First-principles data

Calculations on a surface Ti atom (bonded to 5 N, and to N of the adsorbate; 0.2 Å above the adsorbate-free surface's top heavy atom) beside the adsorbed product of the step SiH3(NiPr2) → SiH3* + NiPr2* on bare TiN (100) substrate (adsorbed at a surface density of 0.86 × 10¹⁴ per cm²) with PBEsol ΔSCF on r²SCAN+rVV10 geometries (remark: its lab check passed, but had no case like this; the product may have lower forms) yield a core-level Ti 2p3/2 binding-energy shift (relative to the substrate's own line) of 0.47 eV.

With r²SCAN ΔSCF on r²SCAN+rVV10 geometries, we obtain for a surface Ti atom (bonded to 5 O and H; 0.9 Å below the adsorbate-free surface's top heavy atom) beside intact adsorbed trisilylamine on bare anatase TiO2(101) (coverage 0.86 per nm²) (remark: its lab check passed, but had no case like this; at best metastable, as a reacted form is lower; less sure, as electrons probably drifted into a level that the hole pulls down; less sure for a transition metal in a compound) a core-level Ti 2p3/2 binding-energy shift (relative to the substrate's own line) of -0.15 eV and a final-state (screening) part of the Ti 2p3/2 shift (relative to the substrate's own line) of 0.18 eV.